Calculated properties

DFT-HSE06 gives a V_{B} (q = 0) center in triclinic NaBH3 (P-1) (simulation box of 60 atoms) a mean radial shift ⟨Δr⟩ of the defect's first neighbours (negative if inward) of -0.510 angstrom and a max. displacement of host atoms of 1.584 angstrom.
DFT-r2SCAN predicts that orthorhombic Ga5NPAs3 (Imm2) has a me* of 0.07 mₑ.
HSE06+D3 gives a sheet of BiSF (P3m1) (1 layer) (remark: doubtful) an electron affinity (EA) of 4.81 eV.
vdW-DF2 gives WIr8 (I4/mmm) a density of states N(E) averaged over approximately EF ± 0.4 eV of 0.952 states/eV per atom.
GW (G₀W₀@PBEsol) gives the (100) surface of MgLaNO (Pca21) (8.5 Å film) a calculated Eg of 2.90 eV.
DFT-r2SCAN gives a tetragonal yttrium oxide chloride(100) slab (film thickness 5.8 Å) a specific surface energy of 0.97 J/m^2.
DFT-HSE06 predicts that a P_{S} center (site 1 of 3) in a sheet of Zr2S3Se (site fraction 1/18) has a calculated widest gap in the density of states around EF of 1.431 eV and a calculated electronic gap between occupied and empty levels of 0.000 eV.
SOGGA predicts that a V_{N} (q = 0) center (site 2 of 4) in tetragonal Ti3Nb2CN4 (I4mm) (simulation box of 50 atoms) has a density of states N(E) averaged over approximately EF ± 0.4 eV of 0.402 states/eV per atom.
r²SCAN+rVV10 gives triclinic CrPSe4 (P-1) a largest local spin magnetic moment μ_spin of 3.062 μB.
DFT-PBEsol gives a hexagonal SrZn2(10-10) slab (P63/mmc) (film thickness 10.0 Å) a specific surface energy of 0.61 J/m^2.
DFT-r2SCAN predicts that orthorhombic In2Ga3P4As (Imm2) has a me* of 0.09 mₑ.
PET-OMAD-S (machine-learned potential) predicts that monoclinic Ca3Hg2P4 (C2/m) has a bulk modulus B0 of 56 GPa.
HISS predicts that an orthorhombic V5Co(010) slab (Cmmm) (film thickness 6.1 Å) has a calculated Eg of 0.00 eV.
DFT-HSE06 predicts that a monoclinic Sc5Fe(100) slab (C2/m) (film thickness 15.3 Å) (remark: doubtful: it includes the strain energy of another functional's geometry) has a specific surface energy of 1.11 J/m^2.
DD-RSH-CAM predicts that a neutral Ca vacancy in Ca2FeSbO6 (P21/c) (40-atom cell) (remark: not the ground state; doubtful) has a calculated widest gap in the density of states around EF of 2.784 eV.
OFR2 predicts that P substituting for O in Ba3SiO (Imma) (1 in 6) (remark: doubtful: it includes the strain energy of another functional's geometry) has an energy of substitution of 4.38 eV.
DFT-PBEsol gives the (001) surface of SrRh2As2 (P21/c) (4.2 Å film) a calculated Eg of 0.00 eV.
r²SCAN+SOC gives a Mo_{Hf} center in tetragonal HfTe (P4/nmm) (site fraction 1/16) (remark: doubtful: it includes the strain energy of another functional's geometry) an energy of substitution of 1.85 eV.
r²SCAN+D3(BJ) predicts that a W_{V} center in monoclinic NbVS5 (P21/m) (site fraction 1/4) (remark: doubtful: the cells may be in different spin or electronic states, so their differences needn't come from the stated change) has a doped-site bond distance d_avg, averaged over the 6 nearest neighbours of 2.433 angstrom and a volume change per atom of 1.260 %.
r²SCAN+D3(BJ) gives an Y_{Cu} (q = 0) center (9-fold site) in orthorhombic YCu2Zn (Pnma) (simulation box of 32 atoms) a density of states N(E) averaged over approximately EF ± 0.4 eV of 0.492 states/eV per atom.
DFT-HSE06 gives a V_{Rh} (q = 0) center in tetragonal YRhAl5 (P4/mmm) (vs. pure elements, 56 atoms/cell) (remark: doubtful: it includes the strain energy of another functional's geometry) an E_form of 4.48 eV.
DFT-HSE06 predicts that a monoclinic Sr2Pd2Bi3(100) slab (C2/m) (film thickness 10.6 Å) has an electron work function of 3.16 eV.
rSCAN predicts that CsRbGeCl3Br (Amm2) (remark: doubtful: it includes the strain energy of another functional's geometry) has a ΔEf of -1.63 eV per atom.
MACE-MPA-0 (machine-learned potential) gives a neutral Cu-on-Al antisite in CuZn2Al (I4/mmm) (36-atom cell, from the pure elements) an E_form of -0.39 eV.